When the Al4ZnNi(100) surface (#97) (15.1 Å film) is calculated with PBEsol, the γ_surf is 1.29 J m-2. We ran PBE on NbTaO5 (#8) and found that its mean atomic volume is 14.2 Å^3/atom. We ran RPBE on the ordered TiGe0.5Si1.5(100) surface (#5) (8.4 Å film) (remark: doubtful: it includes the strain energy of another functional's geometry) and found that its γ_surf is 1.59 J m-2. We ran LDA on the VSiC2(11-20) surface (#160) (6.2 Å film) and found that its vacuum work function is 4.65 eV. We ran r2SCAN on the PtCo(11-20) surface (#166) (9.3 Å film) and found that its total magnetic moment per atom is 1.15 μ_B/atom. When the eta-Sn4Au(001) surface (#68) (13.0 Å film) is calculated with PBE, the average DOS within approximately ±0.2 eV of the Fermi level is 0.454 states/eV per atom. We ran PBE on the Ga6AsP2Sb3(10-10) surface (#157) (6.2 Å film) and found that its electron affinity (EA) is 4.54 eV. We ran vdW-DF-cx on the neutral gallium self-interstitial in AlGa3InAs5 (#8) (30-atom cell) and found that its computed E_LUMO − E_HOMO is 0.000 eV. We ran PET-OMat-S (machine-learned potential) on Hf2RuNi (P4/mmm) and found that its K0 is 167 GPa. We ran PBE+D3(BJ) on MoW2S6 (#8) and found that its mean atomic volume is 17.3 Å^3/atom. When a neutral missing cadmium atom (next to 9 Cd and 3 Sn) in SnCd5 (#155) (24-atom cell, Sn-rich) is calculated with PBEsol, the E_form is 0.13 eV. When the Cd3SSe2(100) surface (#119) (6.5 Å film) is calculated with PBE, the γ_surf is 0.32 J m-2. When the AuPt(10-10) surface (#166) (4.1 Å film) is calculated with PBEsol, the vacuum work function is 5.65 eV. When GeBiSbTe4 (#160) is calculated with rev-vdW-DF2, the formation energy is -0.14 eV atom⁻¹. We ran WC on Zn substituting for Ga in Ga3Al3As3SbP2 (P31m) (1 in 9) (remark: doubtful: it includes the strain energy of another functional's geometry) and found that its substitution energy E_sub is 0.70 eV. When cesium chloride (#221) is calculated with HSE06@PBE, the computed maximum gap around the Fermi energy is 6.522 eV and the computed E_LUMO − E_HOMO is 6.522 eV. As measured, CsCl (Pm-3m) has a band gap of 8.3 eV (CsCl type, mostly low-temperature values). We ran PBEsol on the manganese phosphide(100) surface (#62) (7.7 Å film) and found that its total magnetic moment per atom is 0.84 μ_B/atom. We ran PBEsol on a neutral O vacancy (next to 1 Ir, 1 Ti and 1 W) in WTiIr2O8 (Immm) (24-atom cell) and found that its average DOS within approximately ±0.4 eV of the Fermi level is 0.232 states/eV per atom. When the ε-indium(III) sulfide(0001) surface (5.9 Å film) is calculated with PBEsol, the electron affinity (EA) is 4.60 eV. We ran rev-vdW-DF2 on an arsenic dopant on a tellurium site (next to 3 W) in MoWSe2Te2 (#156) (1 in 8) and found that its lattice parameter a is 3.411 Å, its c lattice constant is 13.39 Å, its mean dopant–neighbour distance over the 3 closest atoms is 2.577 Å and its lattice volume change on a per-atom basis is -1.884 %. We ran r2SCAN on NbSiC2 (#186) and found that its average DOS within approximately ±0.4 eV of the Fermi level is 0.387 states/eV per atom. We ran PBEsol on the ordered Ge0.25Si0.75(11-20) surface (#156) (15.6 Å film, hydrogen-capped) (remark: doubtful: it includes the strain energy of another functional's geometry) and found that its surface energy γ relative to the bulk crystal and gas-phase H2 is 0.215 J m-2. When Sn substituting for In (site 3 of 3) in In3Al3P5As (P3m1) (1 in 12) is calculated with PBEsol, the substitution energy E_sub is 0.89 eV. When a neutral H interstitial in MgZn7O8 (P3m1) (48-atom cell) is calculated with optB88-vdW, the computed E_LUMO − E_HOMO is 0.000 eV.